DFT results

Calculations on the point defect Mg_{Si} in 4H-SiC (4H polytype, charge 0, spin 1, on the quasi-cubic site of Si, about Cs symmetry, nucleus: C with 3 Si at 1.84 to 1.85 Å and 1 Mg at 2.11 Å, 3.47 Å from the atom with the most spin, mean of 2 alike) with HSE06 yield an isotropic ¹³C hyperfine coupling a of 17.1 MHz, an axial ¹³C hyperfine coupling b (A∥ = a + 2b) of 17.9 MHz, a net spin on the atom (in its Voronoi cell) of 0.378 electrons, a net s spin on the atom (in its PAW sphere) of 0.011 electrons and a net p spin on the atom (in its PAW sphere) of 0.209 electrons. Calculations on an O atom (bonded to 2 Ga and 1 Zn at 1.82 to 1.94 Å) in amorphous Ga-Zn-O with Ga:Zn = 1:2 (pristine structure from quench run 2) with r2SCAN with semicore states (remark: such values missed their lab check; a learned potential made the glass) yield a quadrupole coupling C_Q of ¹⁷O of 4.57 MHz. Calculations on solid Ru(C5H4Me)(CO)2Cl (molecular crystal, sp. gr. P21/c, Z(primitive) = 4) with rev-vdW-DF2 yield a mean Ru-Cl bond length of 2.413 Å, a mean Ru-C bond length of 2.148 Å, a shortest intermolecular Cl-H contact of 2.57 Å, a shortest intermolecular O-H contact of 2.36 Å and a shortest intermolecular Cl-C contact of 3.51 Å. With scalar-relativistic r2SCAN, we obtain for an isolated pair of neutral Co and Ag atoms (lowest electronic state found, spin-unrestricted) (remark: spin-contaminated, so the true ground state's may differ) a net number of unpaired spins (0.5 Å apart) of 0.00, a net number of unpaired spins (1 Å apart) of 0.00 and a net number of unpaired spins (1.1 Å apart) of 0.00.